Nb4B2SnSb [P-6m2], on the lattice of Nb4B2SnAs | GGA-PBEsol | electron-phonon resistivity at 300 K 18.5 μΩ·cm
orthorhombic WMoRu3Ag3 [Amm2], same cell size and shape as WMoRu3Ir3 | GGA-PBEsol | electron-phonon resistivity at 300 K 33.8 μΩ·cm
Sc2RuPd [Fm-3m] | GGA-PBEsol | electron-phonon resistivity at 300 K 5.0 μΩ·cm
orthorhombic TiMoP [Pmmn] | GGA-PBEsol | electron-phonon resistivity at 300 K 48.1 μΩ·cm
hexagonal YZrAl6 [P-6m2] | r²SCAN (remark: doubtful) | electron-phonon resistivity at 300 K 55.6 μΩ·cm
tetragonal LaPdSiN [P4/nmm] | r²SCAN | electron-phonon resistivity at 300 K 33.3 μΩ·cm
tetragonal Cu2In [P4/nmm] | GGA-PBEsol | electron-phonon resistivity at 300 K 4.8 μΩ·cm
hexagonal Mo2GaC [P63/mmc], same cell size and shape as Hf2GaC | GGA-PBEsol | electron-phonon resistivity at 300 K 66.7 μΩ·cm
triclinic CuAl5 [P-1] | GGA-PBEsol | electron-phonon resistivity at 300 K 5.4 μΩ·cm
tetragonal Hf2SnAs3 [P-4m2] | r²SCAN | electron-phonon resistivity at 300 K 34.6 μΩ·cm
hexagonal AuCu [P-6m2] | GGA-PBEsol | electron-phonon resistivity at 300 K 3.9 μΩ·cm; vs measured: AuCu (Fm-3m): resistivity = 14 μΩ cm (atomically disordered)
tetragonal Hf3ZrCN3 [P4/mmm] | GGA-PBEsol | electron-phonon resistivity at 300 K 14.9 μΩ·cm